compound; case; functional; distance from Te to Ga (the 4 nearest Ga) [Å]
GaSb; Te dopant on a Sb site, charge state +1; DFT-PBEsol; 2.75